Compound, Symmetry, System, Theory, Remark, ω_max(Γ) [1/cm]
GaHf2Sb3, P-4m2, -, PBEsol, without LO-TO splitting, 202
bismuth oxysulphide, P-3m1, -2% biaxial strain in the (0001) plane, SOGGA11, without LO-TO splitting, 375
α-tungsten monocarbide, -, +3% biaxial strain in the (11-20) plane, r2SCAN, without LO-TO splitting, 585
In3AlSb2As2, R3m, -1.2% biaxial strain in the (0001) plane, MACE-MPA-0 (machine-learned potential), without LO-TO splitting, 312
tau-MnAl, P4/mmm, -0.8% biaxial strain in the (110) plane, HSE06, doubtful; without LO-TO splitting, 271
AlIrZrMg, F-43m, -, CAM-B3LYP, without LO-TO splitting, 335
ordered InAs0.875Sb0.125, P-4m2, -, r2SCAN, without LO-TO splitting, 219
W6SiAs, Pm-3, -, PBEsol, without LO-TO splitting, 301
Al2Ga3InP6, P3m1, -, r2SCAN, without LO-TO splitting, 462
HfCdCu2S2Se2, Fmm2, -, r2SCAN, without LO-TO splitting, 357
ordered Sr0.75Ba0.25O, Pm-3m, -, r2SCAN, without LO-TO splitting, 304
InRh3, Pm-3m, on the lattice of Pt3In, HISS, without LO-TO splitting, 192